Computed values

Q: What does HSE06 give for near-interfacial V_O defect containing 2 added H atoms, a-HfO2 on a-InGaZn4O7 (6.7 Å into the a-InGaZn4O7 from interface 1) (remark: one site in one model; a lower structure may be missing; the passivant doesn't stay bonded at the defect; includes a wider rearrangement of the stack; not checked against measurements)?
A: The Eb (positive = bound) vs. 2 isolated interstitial H atoms 5.8 Å into a-InGaZn4O7, EF at the VBM of a-InGaZn4O7 is -0.42 eV, the binding energy (positive if bound) relative to 2 separate atoms of interstitial H 5.8 Å into the amorphous InGaZn4O7, Fermi level at mid-gap of amorphous InGaZn4O7 is -0.42 eV and the EB (bound if positive) relative to 2 separate interstitial H atoms at 5.8 Å in a-InGaZn4O7, for EF = E_CBM(a-InGaZn4O7) is -0.42 eV.